Simulation summary

We ran HSEsol on Ca4GdO(BO3)3 (Cm) and found that its Gd spin moment is 6.84 μB.